formula & symmetry & system & theory & remark & result \\
\hline
HgCu$_2$GeTe$_3$S & Cm, no. 8 & - & DFT (PBEsol) & - & reflectivity at 589 nm 33.81 %; refractive index at a wavelength of 589 nm 3.251; optical extinction coefficient at a wavelength of 589 nm 1.256; refractive index at a wavelength of 193 nm 1.486; optical extinction coefficient at a wavelength of 193 nm 2.094 \\
Nb3Se5 & P1 & S substituting for Se (site 4 of 10), 1 in 30 & r2SCAN+D3(BJ) & doubtful: it includes the strain energy of another functional's geometry & substitution energy E$_{sub}$ -0.52 eV \\
MnF2 & Pbcn & neutral Mn vacancy, 24-atom cell, F-rich & hybrid DFT (HSE06) & - & energy of formation -3.65 eV \\
V$_2$Nb$_3$HfN$_6$ & P3m1, no. 156 & v$_{\mathrm{V}}^{0}$ (site 1 of 2), 48 atoms/cell & HSE12s & - & DOS near E$_F$ (about ±0.4 eV) 0.274 states/eV per atom \\
SnTiZr & - & slab model of the (001) surface, ~8 Å thick, indexed on the ordered crystal's axes, outermost Sn replaced by Ga & MS-B86bl & - & DOS near E$_F$ (about ±0.2 eV) 0.684 states/eV per atom; near-E$_F$ spin polarization 6.19 %; largest local magnetic moment (spin contribution) 0.740 μ_B \\
Zr$_8$N$_8$TeSe$_3$ & Imm2, no. 44 & - & DFT (PBEsol) & - & V/N 15.3 Å³ per atom \\
Al$_7$P$_4$As$_3$ & C2, no. 5 & Sn$_{\mathrm{P}}$ (site 2 of 2), 1 out of 8 & DFT (r2SCAN) & - & total spin magnetic moment of the cell 0.999 μ_B; largest local magnetic moment (spin contribution) 0.223 μ_B \\
NiCo$_3$Hf$_2$Si$_4$ & P$\bar{4}$m2, no. 115 & Mo$_{\mathrm{Hf}}$, 1 out of 8 & DFT (PBEsol) & - & DOS near E$_F$ (about ±0.4 eV) 0.586 states/eV per atom; near-E$_F$ spin polarization 0.66 %; largest local magnetic moment (spin contribution) 0.398 μ_B \\